DFT results

A-type La2O3, (10-10) biaxial strain, ε = +1.6% by DFT (PBEsol) -> energy relative to the unstrained cell 2.759 meV/atom, mean in-plane stress, positive in tension 1.846 GPa
Cs2CaCd2S4 (C2/m, no. 12), [100] axis strained by +2.4%, remaining dimensions unchanged by DFT (PBEsol) -> lowest optical phonon at the zone centre (negative if imaginary) 39.36 cm⁻¹, mean electronic relative permittivity 4.753, long-wavelength refractive index (mean over directions) 2.180